First-principles data

crystal	space group	theory	remark	top zone-centre optical mode [cm^-1]
Li$_3$N (lithium nitride)	Pm-3m	r2SCAN	without LO-TO splitting	679